DFT results

Task: estimate the r2SCAN+rVV10, for the best-conducting or the mean polarisation result for Ru₅Rh₄ in I4/mmm, #139.
Answer: lowest plasmon energy (best-conducting or mean polarization) 9.85 eV

Q: What does r2SCAN, for the best-conducting or the mean polarisation give for LaMgCu₂ in P6₃/mmc, #194 (remark: above a zero of ε1 at 3.95 eV that is too damped to count)?
A: The lowest plasmon energy (best-conducting or mean polarization) is 11.79 eV.